## Zn6SeSTe4 [No. 23]
PET-OMat-S+D3(BJ) (machine-learned potential) results
volume per atom: 23.1 Å3/atom

## magnesium mercury selenide (Mg3HgSe4) [No. 215], at the lattice parameters of Mg3HgS4
LDA results
calculated minimum vertical band gap: 1.789 eV

## Cs2CdCl3I [No. 107]
r²SCAN results
lowest zone-center optical phonon frequency (negative if imaginary): 35.46 cm-1
mean high-frequency relative permittivity: 2.923
polarization-averaged long-wavelength refractive index: 1.710
linear birefringence (e-ray index minus o-ray index): -0.003

## Cd2Zn5S5Te2 [No. 160]
r2SCAN+SOC results
volume per atom: 23.7 Å3/atom

## tantalum niobium nitride (TaNb2N) [No. 65], at the lattice parameters of TaCr2N
r2SCAN+rVV10 results
density of states within about 0.2 eV of the Fermi energy: 0.498 states/eV per atom
Fermi velocity averaged over the Fermi surface: 5.229 10⁵ m/s

## magnesium chromium tin oxide (MgCr2SnO6) [No. 146]
r2SCAN+rVV10 results
hole effective mass (harmonic mean over directions): 3.558 m_e
max. atomic spin moment m_s: 2.593 Bohr magnetons

## CaLa2SbN [No. 123]
r²SCAN results
calculated energy gap: 0.00 eV

## indium gallium aluminum nitride (In2GaAl2N5) [No. 119]
r²SCAN results
calculated energy gap: 1.42 eV